We ran PBEsol on the (101) surface of Zr2Fe (I4/mcm) (10.4 Å film) and found that its work function is 3.8 eV.
We ran WC on a 2D sheet of ZrTe₂ (zirconium(IV) telluride) (P3̄m1, #164) (2 layers) and found that its work function is 5.0 eV.
We ran PBE+D3 on the (11-20) surface of ZnGePAs (R3m) (5.9 Å film) and found that its work function is 5.1 eV.
When the (100) surface plane of Ag (elemental silver) (C2/m, #12) (10.3 Å film) is calculated with PBE, the work function is 4.2 eV. In the lab, Ag (fcc, Fm-3m) shows a work function of 4.64 eV (single crystal, (100) face).
When the (112̄0) surface plane of ordered Ga₀.₅Al₀.₅N (R3̄m, #166) (5.9 Å film) is calculated with LDA, the work function is 5.0 eV.
We ran rev-vdW-DF2 on the (11-20) surface of CoNiSi4 (R-3m) (5.7 Å film) and found that its work function is 5.0 eV.
We ran r²SCAN on the (010) surface plane of FeB-type titanium monoboride (7.6 Å film) and found that its work function is 3.9 eV.
We ran r2SCAN+SOC on the (110) surface plane of LaB₅C (P4mm, #99) (11.8 Å film) and found that its work function is 4.5 eV.